Calculated properties

NH4SbO2 (P21/c) / r2SCAN+rVV10 / energy above hull 0.0 meV/atom / cohesive energy 3.67 eV/atom / density 3.59 g/cm³ / formation energy with spin-orbit coupling -0.838 eV/atom
ordered LaSb0.25As0.5P0.25 (P2/m) / r2SCAN+rVV10 / plasma frequency 0.53 eV / rms Fermi velocity 3.02 ×10⁵ m/s / resistivity times mean free path 579 ×10⁻¹⁶ Ω m² / lowest plasma frequency 0.51 eV / highest plasma frequency 0.57 eV / resistivity times mean free path along best axis 529 ×10⁻¹⁶ Ω m²
Ag2CaO4 (Pbcm) / r2SCAN / hole mass (along a) 2.2 m_e / hole mass (along c) 6.0 m_e / hole mass (along b) 7.5 m_e
B4Ir3La2Rh3 (P2/m) / r2SCAN / electrons per atom (filled shells, La 5d) 2.1 / band centre from the Fermi level (filled shells, La 5d) -3.41 eV / electrons per atom (filled shells, La 4f) 0.3 / band centre from the Fermi level (filled shells, La 4f) -2.36 eV / electrons per atom (filled shells, Rh 4d) 8.1 / band centre from the Fermi level (filled shells, Rh 4d) -3.19 eV
ordered GeTe0.5S0.5 (P21/m) / r2SCAN / elastic constant (C11) 79.8 GPa / elastic constant (C12) -0.5 GPa / elastic constant (C13) -4.5 GPa / elastic constant (C22) 81.8 GPa / elastic constant (C23) 27.4 GPa / elastic constant (C33) 26.4 GPa
Au2Zn (Cmcm) / r2SCAN / unscreened plasma energy of free electrons 7.55 eV / least unscreened plasma energy over polarisations 6.88 eV / plasmonic quality −ε1/ε2 at 633 nm 1.8 / sunlight absorbed by an opaque piece 22 % / daylight through a 10 nm film 35 % / width of hyperbolic range 0.00 eV
Pb2S3Sr (Immm) / r2SCAN+rVV10 / theoretical least direct gap 1.80 eV / theoretical band gap with spin-orbit coupling 1.08 eV
AgAu4Ge3La2 (P-4m2) / r2SCAN / field gradient Vzz (La) 2.94 ×10²¹ V/m² / field gradient's asymmetry (La) 0.18 / quadrupole coupling size (La) 14.7 MHz / highest NQR line (La) 3.13 MHz / field gradient Vzz (Ag) 5.49 ×10²¹ V/m² / field gradient's asymmetry (Ag) 0.00
CsTlCuCl4 (P21/m) / r2SCAN+rVV10 / nearest neighbours (Cu–Cl) 2.22 Å / nearest neighbours (Tl–Cl) 3.07 Å / nearest neighbours (Cs–Cl) 3.43 Å
K2S4Te (C2/m) / r2SCAN+rVV10 shifted to the HSE06 gap / refractive index at long wavelengths 2.54 / electronic permittivity 6.44 / refractive index at 589 nm 2.93 / birefringence at long wavelengths 0.631 / birefringence at 589 nm 0.951 / onset of direct absorption at 1 per μm 2.45 eV
ordered Cu7In0.5Ga0.5 (P4/mmm) / r2SCAN / reflectance (450 nm) 49 % / reflectance (550 nm) 69 % / reflectance (633 nm) 83 % / reflectance (650 nm) 86 %
BGaNi5 (P4/mmm) / r2SCAN / interband ε2 (0.5 eV) 70 / interband ε2 (0.75 eV) 49 / interband ε2 (1 eV) 43 / interband ε2 (1.25 eV) 31 / interband ε2 (1.5 eV) 29 / interband ε2 (2 eV) 26